## Ta3Nb4Mn (space group P4/mmm), (110) facet, 6.8 Å film
r2SCAN results
remark: doubtful: the cells may be in different spin or electronic states, so their differences needn't come from the stated change
WF: 4.60 eV